DFT results

Mg on Hf's site near the interface of monoclinic HfO2(001) on amorphous SiO2, 1.2 Å into monoclinic HfO$_{2}$ from interface 2, site bonded to 7 O; DFT (r2SCAN) (remark: one site in one model; the same calculation in HSE06 missed its lab check); height of the -1/-2 charge-state transition level above the valence band maximum of monoclinic HfO$_{2}$: 1.11 eV